Computed values

1. wurtzite aluminium nitride, Ir replacing Al (Ir(Al)), most stable geometry for each charge state: DD-r2SCAN (remark: not checked against measurements) relaxation volume for q = +2, EF at the VBM 4.3 Å^3, relaxation volume at charge +2, Fermi level at the bottom of the conduction band 18.4 Å^3, dΔE_f/dε for (001) in-plane biaxial strain (positive in tension), q = +2, εF = 0 at the VBM 42 meV/%, linear coefficient of E_f(ε) for uniaxial stress in the [100] direction, ε > 0 in tension, charge state +2, εF at the VBM 15 meV/%